First-principles data

PBEsol, on the structure from r2SCAN gives InBiTl2S4 (space group #166) a PBEsol high-frequency dielectric constant of 12.68.
PBEsol, on the structure from r2SCAN predicts that Au3GdO6 (space group #164) has a PBEsol high-frequency dielectric constant of 6.54.